[r2SCAN + Kubo-Greenwood on PBEsol geometries] amorphous Rh35Al65 (a-Rh35Al65), prepared by melt quenching, static atoms (remark: this method missed its lab check on glasses; a learned potential made the glass): residual resistivity = 215 μΩ-cm
[RPBE on r2SCAN+rVV10 geometries] short-circuited Al(111)/wurtzite Al0.67Sc0.33N(0001)/Al(111) capacitor, 8 cation planes thick, ordered alloy with zigzag chains of the rarer cation, fcc Al strained to fit the film, abrupt single-domain model, with 1/3 N removed for each outermost cation at its top interface, polarized away from the top interface (remark: not checked against measurements; an electrode reconstructed in the reference capacitor; includes any change in the interface's reconstruction): energy change from the stoichiometric interface (relative to N2 at 0 K, uncorrected) = 2.55 eV per N removed
[rev-vdW-DF2] Mo(CH2CCH2)_ads → Mo_ads + CH2CCH2_ads on molybdenum (111) (remark: this method missed its lab check; the saddle has no imaginary mode on a rigid slab): activation barrier relative to the adsorbed reactant = 0.68 eV
[ωB97M-V/SMD//B3LYP-D4 with no outer waters] aqueous [CeF(OH)(H2O)5]⁺, distorted capped trigonal prismatic, doublet: HOMO level = -8.361 eV, LUMO energy (may be a diffuse state) = 0.314 eV, continuum solvation energy = -405.8 kJ mol⁻¹, μ about the COM = 6.84 D